First-principles data

monoclinic Mn3(PO4)2 (space group P2_1/c) by r²SCAN+U -> b-axis hole effective mass 1.2 m_0, out-of-plane hole effective mass (⊥ ab) 21 m_0
monoclinic MnHCO3 (space group P2_1/c) by r²SCAN+U+rVV10 -> c-axis hole mass mh,c 17 m_0, b-axis hole effective mass 37 m_0